{"formula": "amorphous La2O3", "case": "reaction La-O + NH3 → La-NH2 + H-O of one molecule with one La-O bond, at one 2.34 Å bond picked as typical, with the attacked La bonded to 7 O, and the leaving O to 4 La at angles of 96°, 102° and 102° to the bond", "xc": "transition-state theory on r2SCAN+rVV10", "remark": "not checked against measurements; a learned potential made the glass; other bonds change too; the search is unsure in glasses with a metal; the attacked bond doesn't fully break; a higher saddle may lie on the way; no tunnelling or back reaction", "base-10 logarithm of the per-bond reaction rate in s⁻¹ under equilibrium with the gas phase (p = 1 bar, T = 400 °C)": -4.4, "base-10 logarithm of the per-bond reaction rate in s⁻¹ under equilibrium with the gas phase (p = 1 bar, T = 900 °C)": -0.4}
{"formula": "monoclinic ZrO2", "case": "Y_Zr-Ge_Zr complex, charge 0, spin 1/2, about C1 symmetry, nucleus: Zr with 7 O at 2.02 to 2.36 Å, 2.12 Å from the atom with the most spin", "xc": "HSE06", "remark": "a lower, rearranged state exists; the isotropic part lacks core polarization", "⁹¹Zr anisotropic hyperfine coupling constant b (A∥ = a + 2b) [MHz]": -0.90}
{"formula": "OH* → H* + O* on O-precovered Rh(111) (9.9 O atoms/nm²)", "case": "supercell area of 1.01 nm²", "xc": "rev-vdW-DF2", "remark": "this method missed its lab check on clean surfaces' barriers; the layer rearranges into a higher form than its reference, and a lower one may exist; the search may have missed a lower arrangement of the layer", "Ea of the reverse step, with the products adsorbed apart as the reference [eV]": 0.83}
{"formula": "clean (010)-oriented NiSi surface (Pnma convention, b shorter than a and c)", "case": "surface Ni atom (bonded to 6 Si, and to Ru of the adsorbate; 1.3 Å below the adsorbate-free surface's top heavy atom) beside intact adsorbed RuCp2, at a coverage of 0.89/nm²", "xc": "r2SCAN ΔSCF on r2SCAN+rVV10 geometries", "remark": "its lab check passed, but had no case like this; the thin slab distorts; the surface is metastable, as it has a lower form; partly dissociated, with a bond stretched by over 18%", "ΔEB(Ni 2p3/2) relative to the substrate line [eV]": -0.36, "initial-state contribution to the substrate-referenced nickel 2p3/2 binding-energy shift [eV]": -0.26, "final-state (screening) contribution to the Ni 2p3/2 binding energy shift from the substrate line [eV]": -0.10}